## Ta3Nb2C5 (space group C2/m), neutral C vacancy (site 1 of 3), 30-atom cell
r2SCAN results
density of states within about 0.4 eV of the Fermi energy: 0.327 states/eV per atom

## tetragonal LaB5C (space group P4mm)
LAK results
density of states within about 0.4 eV of the Fermi energy: 0.229 states/eV per atom

## ScNi4N5 (space group P4/mmm)
PBEsol results
density of states within about 0.4 eV of the Fermi energy: 0.948 states/eV per atom
spin polarisation near the Fermi level: -1.84 %
largest on-site spin moment: 0.115 μB

## rhombohedral SnGe5Si2 (space group R3m)
GFN1-xTB (tight binding) results
density of states within about 0.4 eV of the Fermi energy: 0.100 states/eV per atom

## hexagonal SbNbS4 (space group P-6m2), bromine-on-sulfur substitution (next to 3 Sb), 1 in 16
rev-vdW-DF2 results
remark: doubtful
density of states within about 0.4 eV of the Fermi energy: 0.544 states/eV per atom

## cubic PdSe2 (space group Pa-3), cobalt-on-palladium substitution, 25% Co
optB86b-vdW results
density of states within about 0.4 eV of the Fermi energy: 0.621 states/eV per atom

## Pt8Ge3Si5 (space group Cm)
SCAN results
density of states within about 0.4 eV of the Fermi energy: 0.244 states/eV per atom

## trigonal GeGa2Sb2Te7 (space group P3m1)
rVV10 results
density of states within about 0.4 eV of the Fermi energy: 0.436 states/eV per atom

## orthorhombic W2GeSiO8 (space group Cmmm), nitrogen-on-oxygen substitution (next to 1 Si), 6.25% N
PBEsol results
density of states within about 0.4 eV of the Fermi energy: 0.155 states/eV per atom

## trigonal MoSi2C3 (space group P3m1), neutral carbon vacancy (site 5 of 6), 48-atom cell
LDA results
density of states within about 0.4 eV of the Fermi energy: 0.262 states/eV per atom

## rhombohedral TiHfCN (space group R3m), oxygen-on-nitrogen substitution, 14.3% O
PBEsol results
density of states within about 0.4 eV of the Fermi energy: 0.297 states/eV per atom

## rhombohedral LuScPt2Bi2 (space group R3m), silver-on-platinum substitution (next to 4 Bi, 3 Lu and 1 Sc), 1 in 8
optB88-vdW results
remark: doubtful
density of states within about 0.4 eV of the Fermi energy: 0.195 states/eV per atom

## trigonal SrGaAl2As (space group P3m1)
PBEsol results
density of states within about 0.4 eV of the Fermi energy: 0.264 states/eV per atom

## Ta2VN3 (space group P3)
r2SCAN results
density of states within about 0.4 eV of the Fermi energy: 0.167 states/eV per atom

## NbWSn2S8 (space group Cm)
optB86b-vdW results
density of states within about 0.4 eV of the Fermi energy: 0.373 states/eV per atom

## hexagonal TaMoS4 (space group P-6m2), under -1.2% of biaxial strain in the (0001) plane
LDA results
density of states within about 0.4 eV of the Fermi energy: 0.336 states/eV per atom